Simulation summary

Within PW6B95-D3(BJ)//ωB97X-D3(BJ), the pre-reactive complex for the protonolysis reaction TaI₅ + CH₃SH → Ta(CH₃S)I₄ + HI in the gas phase (multiplicity = 1) (remark: not checked against measurements) is found to have an enthalpy minus the summed enthalpies of the isolated reactants, all at 298 K of -77.4 kJ mol⁻¹. the pre-reaction complex of the gas-phase oxidative addition Ru(CH₂CHCH₂)₂ + CH₄ → RuH(CH₂CHCH₂)₂(CH₃) (multiplicity = 1) was studied in r2SCAN-D4//ωB97X-D3(BJ) (remark: not checked against measurements), where its enthalpy minus the summed enthalpies of the isolated reactants, all at 298 K equals -35.3 kJ mol⁻¹. Within r2SCAN-D4//ωB97X-D3(BJ), the product complex of the gas-phase ligand exchange Ta(CH3)2Br3 + Al(CH3)3 → Ta(CH3)3Br2 + Al(CH3)2Br (singlet) (remark: not checked against measurements) is found to have an enthalpy minus the summed enthalpies of the isolated reactants, all at 298 K of -59.4 kJ mol⁻¹. the prereaction complex for the ligand exchange GeH(CH₃)₃(g) + Al(CH₃)₃(g) → Ge(CH₃)₄(g) + AlH(CH₃)₂(g) (multiplicity = 1) was studied in r2SCAN-D4//ωB97X-D3(BJ) (remark: not checked against measurements), where its enthalpy minus the summed enthalpies of the isolated reactants, all at 298 K equals -30.8 kJ mol⁻¹. the reactant complex of the gas-phase reaction MoH2Cp2 + HOSiH2OSiH2OH → MoH(OSiH2OSiH2OH)Cp2 + H2 (singlet; path: direct proton transfer from the second OH; second reactant: a molecular model of a pair of neighbouring silanols; surface modeled: silica) was studied in PW6B95-D3(BJ)//ωB97X-D3(BJ) (remark: not checked against measurements), where its enthalpy minus the summed enthalpies of the isolated reactants, all at 298 K equals -59.1 kJ mol⁻¹. an intermediate species in the vapor-phase ligand exchange of TaH₂Br₃ with AlH₃ producing TaH₃Br₂ and AlH₂Br (S = 0, new bonds formed and old bonds not yet broken) was studied in r2SCAN-D4//ωB97X-D3(BJ) (remark: not checked against measurements), where its enthalpy minus the summed enthalpies of the isolated reactants, all at 298 K equals -129.3 kJ mol⁻¹. an intermediate local minimum on the potential energy surface of the gas-phase protolysis IrF₆ + PH₃ → Ir(PH₂)F₅ + HF (S = 3/2, reacting bonds limited to Ir-F (old) and H-F (new)) was studied in PBE0-D3(BJ)//ωB97X-D3(BJ) (remark: not checked against measurements; strong spin-orbit coupling is left out), where its enthalpy minus the summed enthalpies of the isolated reactants, all at 298 K equals -27.6 kJ mol⁻¹. Within PBE0-D3(BJ)//ωB97X-D3(BJ), an intermediate of the gas-phase ligand exchange MoBr4 + BCl3 → MoBr3Cl + BBrCl2 (triplet, with both the old and the new bonds) (remark: not checked against measurements) is found to have an enthalpy minus the summed enthalpies of the isolated reactants, all at 298 K of 6.8 kJ mol⁻¹. Within r2SCAN-D4//ωB97X-D3(BJ), the prereaction complex for WCl₅(g) + SiH₃OH(g) → W(OSiH₃)Cl₄(g) + HCl(g) (doublet; second reactant: a molecular model of a lone silanol, in its smallest model; surface modeled: silica) (remark: not checked against measurements; strong spin-orbit coupling is left out) is found to have an enthalpy minus the summed enthalpies of the isolated reactants, all at 298 K of -65.0 kJ mol⁻¹. Within PBE0-D3(BJ)//ωB97X-D3(BJ), the AlH(CH₃)F···SiF₃CH₃ product complex formed by gas-phase ligand exchange between AlH(CH₃)₂ and SiF₄ (multiplicity = 1) (remark: not checked against measurements) is found to have an enthalpy minus the summed enthalpies of the isolated reactants, all at 298 K of -110.2 kJ mol⁻¹. the pre-reactive complex for the protonolysis reaction Al(C₂H₅)₂I + HI → Al(C₂H₅)I₂ + C₂H₆ in the gas phase (multiplicity = 1) was studied in ωB97M-V//ωB97X-D3(BJ) (remark: not checked against measurements), where its enthalpy minus the summed enthalpies of the isolated reactants, all at 298 K equals -25.6 kJ mol⁻¹. Within PW6B95-D3(BJ)//ωB97X-D3(BJ), the product complex of the gas-phase protolysis TaH2(NH2)Cp2 + NH3 → TaH(NH2)2Cp2 + H2 (multiplicity = 1) (remark: not checked against measurements) is found to have an enthalpy minus the summed enthalpies of the isolated reactants, all at 298 K of 11.7 kJ mol⁻¹. Within PBE0-D3(BJ)//ωB97X-D3(BJ), the reactant complex of the gas-phase ligand exchange WH(O)Cl3 + BH3 → WH2(O)Cl2 + BH2Cl (singlet) (remark: not checked against measurements) is found to have an enthalpy minus the summed enthalpies of the isolated reactants, all at 298 K of -95.2 kJ mol⁻¹. Within r2SCAN-D4//ωB97X-D3(BJ), the Al(CH₃)BrCl···BBr₂CH₃ product complex formed by gas-phase ligand exchange between Al(CH₃)₂Cl and BBr₃ (multiplicity = 1) (remark: not checked against measurements) is found to have an enthalpy minus the summed enthalpies of the isolated reactants, all at 298 K of -148.9 kJ mol⁻¹. Within r2SCAN-D4//ωB97X-D3(BJ), the prereaction complex for the ligand exchange Nb(C₂H₅)F₄(g) + Zn(C₂H₅)₂(g) → Nb(C₂H₅)₂F₃(g) + Zn(C₂H₅)F(g) (multiplicity = 1) (remark: not checked against measurements) is found to have an enthalpy minus the summed enthalpies of the isolated reactants, all at 298 K of -21.7 kJ mol⁻¹. the encounter complex of RuCl₂(CO)₃ and SiF₂ preceding the gas-phase insertion that yields Ru(SiClF₂)Cl(CO)₃ (multiplicity = 1) was studied in PBE0-D3(BJ)//ωB97X-D3(BJ) (remark: not checked against measurements), where its enthalpy minus the summed enthalpies of the isolated reactants, all at 298 K equals -87.1 kJ mol⁻¹. Within r2SCAN-D4//ωB97X-D3(BJ), an intermediate of the gas-phase ligand exchange Ta(N(CH3)2)5 + BH3 → TaH(N(CH3)2)4 + BH2N(CH3)2 (singlet, with both the old and the new bonds) (remark: not checked against measurements) is found to have an enthalpy minus the summed enthalpies of the isolated reactants, all at 298 K of -174.7 kJ mol⁻¹. Within PBE0-D3(BJ)//ωB97X-D3(BJ), the reactant complex of the gas-phase protolysis Sc(Me-amd)Cp2 + N2H4 → Sc(Me-amd)(NH2NH)Cp + CpH (singlet; Me-amd: N,N'-dimethylacetamidinate) (remark: not checked against measurements) is found to have an enthalpy minus the summed enthalpies of the isolated reactants, all at 298 K of -34.2 kJ mol⁻¹. Within r2SCAN-D4//ωB97X-D3(BJ), the reactant complex of the gas-phase oxidative addition MoCp2 + GeH4 → MoH(GeH3)Cp2 (triplet state) (remark: not checked against measurements) is found to have an enthalpy minus the summed enthalpies of the isolated reactants, all at 298 K of -8.7 kJ mol⁻¹. Within r2SCAN-D4//ωB97X-D3(BJ), an intermediate species in the vapor-phase ligand exchange of RhF₆ with SiH₂I₂ producing RhF₅I and SiH₂FI (S = 3/2, reacting bonds limited to Rh-F (old) and Si-F (new)) (remark: not checked against measurements) is found to have an enthalpy minus the summed enthalpies of the isolated reactants, all at 298 K of -161.9 kJ mol⁻¹. the product complex of the gas-phase ligand exchange Sn(N(CH3)2)4 + Al(CH3)3 → Sn(N(CH3)2)3(CH3) + Al(N(CH3)2)(CH3)2 (singlet) was studied in PBE0-D3(BJ)//ωB97X-D3(BJ) (remark: not checked against measurements), where its enthalpy minus the summed enthalpies of the isolated reactants, all at 298 K equals -204.9 kJ mol⁻¹. the Rh(C₂H₅)F₅···Zn(C₂H₅)F product complex formed by gas-phase ligand exchange between RhF₆ and Zn(C₂H₅)₂ (quartet state) was studied in ωB97M-V//ωB97X-D3(BJ) (remark: not checked against measurements), where its enthalpy minus the summed enthalpies of the isolated reactants, all at 298 K equals -563.3 kJ mol⁻¹. the reactant complex of the gas-phase silylation YCl3 + Si2Cl6 → Y(SiCl3)Cl2 + SiCl4 (singlet) was studied in r2SCAN-D4//ωB97X-D3(BJ) (remark: not checked against measurements), where its enthalpy minus the summed enthalpies of the isolated reactants, all at 298 K equals -55.7 kJ mol⁻¹. Within ωB97M-V//ωB97X-D3(BJ), an intermediate local minimum on the potential energy surface of the gas-phase protolysis RhF₆ + HCl → RhClF₅ + HF (S = 3/2, reacting bonds limited to Rh-F (old) and H-F (new)) (remark: not checked against measurements) is found to have an enthalpy minus the summed enthalpies of the isolated reactants, all at 298 K of -93.7 kJ mol⁻¹.